DFT results

Calculations on a two-dimensional crystal of BiScInSbTe6 with DFT (r2SCAN) (remark: doubtful: it includes the strain energy of another functional's geometry) yield an alloy formation energy referenced to the corresponding BiIn2SbTe6 and BiSc2SbTe6 sheets of 5.039 meV atom⁻¹.

Calculations on a neutral Te-on-S antisite (site 2 of 3) in a sheet of HfZrS3Te (36-atom cell) with hybrid DFT (HSE06) yield a theoretical largest spacing between adjacent energy levels near the Fermi level of 0.511 eV and a theoretical gap between the highest occupied and lowest unoccupied levels of 0.511 eV.